## LiGaSTe (Cc)
HSE results
K0: 37 GPa